Calculated properties

r²SCAN molecular dynamics gives the recoil ejection of H2O from the surface of initially bare α-quartz SiO2(0001), closed by siloxane bridges, then modified (added HF: 7.0 per nm²) (kick along the outward normal to the group H2O as a whole, which has no covalent bonds to the surface and whose O lies 0.60 Å below the highest atom, 1.44 nm² cell at 0 K) (remark: not checked against measurements; may be off, as the trajectory didn't conserve energy well) an outward kinetic energy left to the H2O once it has escaped (estimated after a recoil of 0.8502 eV) of 0.03 eV.